DFT results

Compound	Symmetry	Functional	Bulk modulus [GPa]
Ba3Ru(CN)3	P6_3/m	DFT-r2SCAN	49